oxygen vacancy near the SiO2/Si(110) interface, within a-SiO2, 0.6 Å beyond interface 2, first shell of 2 Si by HSE06 hybrid DFT (remark: one site in one model; one charge is only metastable; not converged with the cell's size; this method missed its lab check) => transition level above valence band of Si (+2/+1) -0.04 eV, transition level below conduction band of Si (+2/+1) 1.16 eV, transition level above valence band of amorphous SiO2 (+2/+1) 3.56 eV, transition level below conduction band of amorphous SiO2 (+2/+1) 3.91 eV, transition level above valence band of Si (+2/0) -1.29 eV, transition level below conduction band of Si (+2/0) 2.42 eV
Si dangling bond (backed by three Si) near the interface of HfO2/SiO2 on Si(001) (model 2), at a depth of 0.8 Å in Si, measured from interface 1 between its upper (001) face and SiO2 by HSE06 hybrid DFT (remark: one site in one model; this method failed its lab check) => transition level above valence band of Si (+1/0) 0.05 eV, transition level above valence band of Si (0/-1) 0.81 eV
interstitial H near the Si4O5N2/Si(001) interface, 0.9 Å into Si from interface 2, 1 N bond(s) at q = +1, 1 Si bond(s) at q = -1 by r2SCAN meta-GGA (remark: one site in one model; one charge is only metastable; the same calculation in HSE06 missed its lab check) => transition level above valence band of Si (+1/0) 0.96 eV